Simulation summary

Pt (platinum) in Fm-3m, No. 225, isolated 1.13 nm thick (111) slab, slab of 5 atomic layers, ordered F adlayer (7.5 atoms/nm²) on the top surface by RPBE on rescaled PBEsol geometries (remark: not checked against measurements) -> adsorption energy per F atom (against ½ F2, negative if bound, without zero-point energy) -1.67 eV
CuAl2 (copper dialuminide) in I4/mcm, No. 140, isolated 0.75 nm thick (101) slab, 12 atomic planes, both surfaces ending in Al 0.34 Å above the adjacent Cu plane as cut, ordered F overlayer adsorbed on the upper surface at a coverage of 4.3 atoms nm⁻² by PBEsol on rescaled r²SCAN geometries (remark: not checked against measurements) -> adsorption energy per F atom (against ½ F2, negative if bound, without zero-point energy) -4.16 eV